First-principles data

W(110) (clean surface), reaction C3H7Si* → C3H7* + Si* at a full inhibitor layer of trichloro(propyl)silane (bound by Si(nPr)Cl3 → SiC3H7* + 3 Cl*; 1.3 per nm²), in-plane cell area 1.48 nm² by transition-state theory on rev-vdW-DF2//r²SCAN+rVV10 (remark: r2SCAN+rVV10 missed its lab check on layers' densities and losses; the products may lie far above their lowest places) => log10(k_rev/s⁻¹) at 250 °C 11.3
gas-phase dissociative electron attachment e⁻ + ZnEt(NiPr2) → Zn(NiPr2)⁻ + C2H5 by B2GP-PLYP-D3(BJ)//ωB97X-D3(BJ) (remark: not checked against measurements) => 0 K thermochemical threshold energy 1.72 eV